DFT results

With r2SCAN+rVV10 with HSE06 band edges, we obtain for P63/mcm Hf5Ge3(10-10) on I4mm Pb2ZrTiO6(100) [perovskite (110)] (remark: this method failed a lab check: a barrier's change between two metals on one substrate) a barrier height Φ_Bn of 0.28 eV.

With r2SCAN with HSE06 band edges, we obtain for the ZrGa–InGaAs2(001) interface (remark: this method failed its lab check) a barrier height Φ_Bn of 0.12 eV.

With r2SCAN with HSE06 band edges, we obtain for the scandium monosilicide–AlGaSb2(001) interface (remark: this method failed a lab check: a barrier's change between two contacts on one III–V crystal; this method failed a lab check: a barrier's change between two nitrides or other such compounds on Si or Ge) a barrier height Φ_Bn of 0.41 eV and a barrier height Φ_Bp of 0.44 eV.

Calculations on 1L-BiOI contacted by molybdenum disilicide (110) with r2SCAN+rVV10 with HSE06 band edges (remark: this method failed a lab check: a barrier's change between two contacts, against spectra) yield a barrier height Φ_Bn of -0.687 eV.